CuAlSeTe in Cc by LDA → atomic volume 23.2 Å3/atom
CaHfAu2 in P4/mmm by r2SCAN+rVV10 → average DOS within approximately ±0.2 eV of the Fermi level 0.657 states/eV per atom, mean Fermi speed 4.455 10⁵ m/s